DFT results

| Crystal | System | Functional | Remark | Adsorption energy of the intact molecule, negative when bound [eV] |
|---|---|---|---|---|
| Cu(111) (clean surface) | Hf(NO3)4 adsorbed on a full inhibitor layer of acetylacetone (enol) (bound by Hacac → C5H7O2* + ½ H2; 2.7 per nm²), in-plane cell area 1.48 nm² | r2SCAN+rVV10 | not checked against measurements; the inhibitors move aside, over an unknown barrier | -1.87 |
| W(110) (clean surface) | MoCl5 adsorbed on a full inhibitor layer of butylamine (bound by BuNH2 → C4H10N* + ½ H2; 6.1 per nm²), less one molecule per cell,, in-plane cell area 1.48 nm² | r2SCAN+rVV10 | not checked against measurements; it binds more strongly between the inhibitors; the adsorbed precursor is ionized, so this holds only at about one per cell | -1.86 |
| Co(0001) (clean surface) | butylphosphonic acid adsorbed, in-plane cell area 1.47 nm² | optB88-vdW//r2SCAN+rVV10 | not checked against measurements | -1.36 |
| a-Si₂N₂O with NH₂, OH and NH surface densities of 1.7, 3.4 and 3.4 nm⁻² | SiH3Cl adsorbed, in-plane cell area 1.18 nm² | optB88-vdW//r2SCAN+rVV10 | not checked against measurements; one patch of a glass that a learned potential made; the slab has a lower form | -0.50 |
| adsorbate-free (010) face of NiSi (Miller indices referred to the Pnma cell with b shortest) | HfCl4 adsorbed, in-plane cell area 1.13 nm² | r2SCAN+rVV10 | not checked against measurements; includes a rearrangement of the surface; the slab has a lower form | -2.23 |
| amorphous HfO₂ film surface with an areal OH density of 6.7/nm² | (cyclopentadienyl)tris(dimethylamido)hafnium adsorbed on a full inhibitor layer of 3-hexyne (bound by hexyne + H* → C6H11*; 2.5 per nm²), in-plane cell area 1.19 nm² | r2SCAN+rVV10 | not checked against measurements; one patch of a glass that a learned potential made | -0.77 |
| unpassivated a-Al₂O₃ slab without adsorbates | methoxo(methyl)bis(methylcyclopentadienyl)hafnium adsorbed, in-plane cell area 1.11 nm² | rev-vdW-DF2//r2SCAN+rVV10 | this method missed its lab check on desorption; one patch of a glass that a learned potential made; the adsorbed molecule has a nearly broken bond | -2.49 |
| amorphous Si3N4 with 4.3 NH2 and 4.3 NH per nm² | benzaldehyde adsorbed, 1.16 nm² cell | r2SCAN+rVV10 | not checked against measurements; one patch of a glass that a learned potential made; the slab has a lower form | -0.83 |